When the reaction CH3CH2I* → C2H5* + I* on Ru(0001) precovered with 2.9 tmm per nm² (1.02 nm² cell, tmm: trimethylenemethane) is calculated with rev-vdW-DF2 (remark: this method missed its lab check on clean surfaces' barriers), the activation barrier from the adsorbed reactant is 0.87 eV, the reverse activation barrier from the separately adsorbed products is 2.27 eV and the energy of the transition state relative to the gas-phase reactant is 0.51 eV. When a Cd substitutional on Te in paratellurite (TeO2) is calculated with HSE06 (remark: this charge state isn't settled), the distance from the Cd atom to its nearest neighbour, O (charge 0) is 2.14 Å, the displacement of the Cd atom from the lattice site (charge 0) is 0.11 Å, the distance from the Cd atom to its nearest neighbour, O (charge -2) is 2.17 Å and the displacement of the Cd atom from the lattice site (charge -2) is 0.03 Å. We ran r2SCAN+rVV10 on an F atom (bonded to Al of the surface; accepting an H bond from O) of reacted HF (split into F (on Al) and H2O (with OH from the slab, with no bond to the surface)) on hydroxylated α-Al2O3(0001) surface with 5.1 terminal and 5.1 bridging OH groups per nm² (coverage 0.73 × 10¹⁴ cm⁻²) (remark: other products may be lower) and found that its bond length F-Al (to the surface) is 1.68 Å, its hydrogen-bond length from H to its acceptor (accepted from O) is 1.86 Å and its height above the adsorbate-free surface's top heavy atom is -0.1 Å. We ran rev-vdW-DF2 on the reaction Ni(CH2CHCH2)(Cp)* → Ni(cyclo[CCHCHCHCH])(CH2CHCH2)* + H* on Si-terminated NiSi2(111) precovered with 15.6 Si per nm² (surface cell area 1.15 nm²) (remark: the barrier may be far too high, as the path may not begin at the reactant's lowest pose; the surface itself rearranges; the layer rearranges into a lower form than its reference) and found that its C-H distance in the transition state (breaking bond) is 1.62 Å, its magnitude of the transition state's imaginary frequency (rigid slab) is 636 cm-1, its net Bader charge on the adsorbate in the transition state is -0.32 e and its zero-point correction to the forward barrier is -0.15 eV. When the gas-phase dissociative electron attachment e⁻ + SeMe(OtBu) → SeMe + OtBu⁻ is calculated with PBE0-D3(BJ)//ωB97X-D3(BJ) (remark: not checked against measurements), the thermochemical threshold energy at 0 K is 0.52 eV. We ran r2SCAN on a Zn substitutional on Mo in Mo3Si (No. 223) (remark: not checked against measurements) and found that its solution energy (against bulk Zn and bulk Mo) is 1.92 eV. When a gain peak (mostly the O-H stretch of OH bonded to Hf; the 3rd highest in wavenumber of 3 such) in the infrared difference spectrum (after less before, reacting groups only, field normal to the surface, 20 cm-1 line width) of the step O-Hf(C5H5)(OH)2* + H2O → O-Hf(OH)3* + CpH (earlier: HfCp(NMe2)3 binds at O-H and loses NMe2 as HNMe2, then H2O replaces the grafted group's NMe2 with OH, releasing HNMe2 (twice)) on (101)-oriented alpha-cristobalite SiO2 with 4.9 Q3 Si-OH surface sites per nm² (cell area 1.6 nm²) is calculated with r2SCAN+rVV10 (remark: such values missed their lab check in r2SCAN+rVV10; the product may have lower forms), the harmonic wavenumber is 3814 cm-1. When the F-Se pair (F_i–Se_Si) in diamond cubic Si (global-minimum configuration found for each charge state) is calculated with HSE06 (remark: it may have changed its form; a charge isn't stable at this strain), the change in formation energy at -2% biaxial strain in the (001) plane in the most favourable orientation (charge 0) is 134 meV, the change in formation energy at +2% biaxial strain in the (001) plane in the most favourable orientation (charge 0) is -340 meV and the change in formation energy at +1% strain under uniaxial stress along [110] in the most favourable orientation (charge 0) is -128 meV. When F-covered HfN(100) at a coverage of 4.9 F atoms/nm², starting from the clean surface (0.81 nm² surface cell) is calculated with RPBE//r2SCAN+rVV10 (remark: r2SCAN+rVV10's magnetism here may be an artefact), the work function is 4.90 eV and the change in work function from the unmodified surface is 2.68 eV. When Si segregant at the Al-terminated Ir(111)/α-Al2O3(0001) coincidence interface (most stable solute position, Γ = 1/0.77 atoms/nm², 3:1 interface supercell, twisted by 30°, Al2O3 lattice strained -1.1% and -1.1%) is calculated with r2SCAN (remark: an idealized interface, with no sites tried inside the Al2O3), the shortest Si-O distance from the solute is 1.76 Å, the shortest Si-Ir distance from the solute is 2.40 Å, the Bader charge of the Si solute is 2.55 e and the Voronoi volume of the Si solute is 9.3 Å³. When an O atom (bonded to 3 Ga; 3.72 Å from the defect) at an O vacancy (charge 0; the missing O was bonded to 3 Ga; nearest metals Ga at 1.4 Å, Ga at 1.5 Å, Ga at 2.3 Å, Ga at 3.3 Å and Ga at 3.3 Å) in amorphous Ga2O3 is calculated with r2SCAN (remark: not checked against measurements; a learned potential made the glass; with the core hole its sign may differ), the initial-state O 1s binding-energy shift (relative to its element's mean in the defect-free film) is -0.36 eV and the initial-state O 1s binding-energy shift (relative to the same atom without the defect) is -0.62 eV. When an unsupported 8-cation-layer (101) slab cleaved from ferroelectric o-Hf0.5Zr0.5O2 (Pca21) (polar axis c, Hf and Zr in alternate planes, with 1 × (3 O replaced by 2 N) on each face per 37 Å² cell, faces named by its polarization as cut) is calculated with r2SCAN+rVV10 (remark: not checked against measurements; the film left that phase as it relaxed, and what it became depends on the search), the effective coordination number in cation layer 7 (counted from the polarization's positive face) is 6.1 and the effective coordination number in cation layer 8 (counted from the polarization's positive face) is 4.7. We ran r2SCAN+rVV10 on wurtzite GaN with Sr on 25% of the cation sites and Ti on 25% of the cation sites (stress-free, one quasi-random Ga24Sr12Ti12N48 cell, single domain) and found that its clamped-ion piezoelectric constant e33 is -0.84 C/m², its internal-strain part of the piezoelectric constant e33 is 2.01 C/m² and its clamped-ion elastic constant C33 is 314 GPa. When an ordered monolayer of the phosphonic acid C12H27O3P (R-PO(OH)2 → RPO3H* + ½ H2, R = dodecyl) on bare WC(0001), ending in W (2-molecule cell, 3.9 molecules/nm²) is calculated with rev-vdW-DF2 (remark: not checked against measurements), the reaction energy per molecule (from the uncoated surface and the gas, negative if favourable) is -3.65 eV, the reaction energy per area (from the uncoated surface and the gas, negative if favourable) is -14.2 eV/nm² and the work function of the uncoated surface is 5.16 eV. When gaseous Sn(OH)(iPr-amd) (name: (N,N'-diisopropylacetamidinato)(hydroxo)tin) is calculated with G0W0@ωB97X-D3(BJ)//ωB97X-D3(BJ) (remark: not checked against measurements), the binding energy of occupied level 20 (counted from the highest, with levels of like energy grouped) is 22.5 eV, the binding energy of occupied level 21 (counted from the highest, with levels of like energy grouped) is 23.7 eV, the binding energy of occupied level 22 (counted from the highest, with levels of like energy grouped) is 25.1 eV, the binding energy of occupied level 23 (counted from the highest, with levels of like energy grouped) is 26.9 eV, the binding energy of occupied level 24 (counted from the highest, with levels of like energy grouped) is 28.7 eV and the binding energy of occupied level 25 (counted from the highest, with levels of like energy grouped) is 29.3 eV. When the band of the antisymmetric deformation of CH3 bonded to two Rh (the lower in wavenumber of 2 such; one mode per cell) at the reacting site after the step OMe* → O* + CH3* (earlier: OMe is adsorbed alone) on bare Rh(111) (1.0 nm² cell) is calculated with rev-vdW-DF2 (remark: not checked against measurements; the product may have lower forms), the infrared intensity (per cell, field normal to the surface) is 0.5 km/mol.